LDA predicts that PbSnSSe in P4/mmm (-1% uniaxial strain along [110]) has a calculated band gap of 0.0 eV.
PBEsol predicts that Sn in P63/mmc (-0.8% biaxial strain in the (11-20) plane) has a calculated band gap of 0.0 eV. As measured, unstrained Sn (α (gray tin)) has a band gap of 0.0 eV.
r²SCAN predicts that calcium hydride (CaH2) in P4_2/mnm (at 16 GPa) has a calculated band gap of 1.9 eV.
PBE gives ScPb2BiO6 in Fm-3m a calculated band gap of 2.1 eV.
MS2 predicts that Co3NiSi8 in R-3m has a calculated band gap of 0.0 eV.
HSEsol gives a sheet of SbVSe4 a calculated band gap of 0.0 eV.
HSE06@PBE predicts that Sr2ZrSnO6 in I4/m has a calculated band gap of 6.0 eV.
HSE06 gives rutile magnesium fluoride a calculated band gap of 9.2 eV. As measured, it has a band gap of 12.0 eV.